Formula; Case; Method; Remark; Energy of the valence band top measured from the vacuum level above [eV]; Conduction band edge with respect to the vacuum level above the slab [eV]
a bilayer of BiTeBr (Te-Bi-Br from the bottom) on BiTeBr (Br-Bi-Te from the bottom) in AcB CbA stacking; sites lettered from the bottom, anions in capitals; rev-vdW-DF2; not checked against measurements; -6.323; -5.065
monolayer TiOI₂ (NbOI₂ type); structure relaxed starting from a polar configuration; DFT-PBEsol; "not checked against measurements; rough, as the gap is nearly or fully closed"; -5.171; -5.085
6-layer MoS₂ with AbA BcB AbA BcB CaC AbA stacking; stacking notation starts at the bottom, capitals mark anions; optB86b-vdW; not checked against measurements; -5.588; -4.659
antiparallel (AP) GaSe-type AlSe on PtSe₂, stacked AbC AccA from bottom to top; stacking sequence read from the bottom up, capital letters denote anions, lattice-matched by strain; optB86b-vdW; not checked against measurements; -5.413; -4.220